Simulation summary

1. Zr3BeB5 (space group P-62m): phonons alone in PBEsol, at 300 K electron λ_mfp(300 K) 19.9 nm
2. Ba2PI (space group R-3m): G₀W₀@r2SCAN smallest vertical quasi-particle gap at the G₀W₀ level with an r²SCAN reference 2.36 eV, lowest direct bandgap relative to the fundamental bandgap (one-shot GW from r2SCAN) 0.00 eV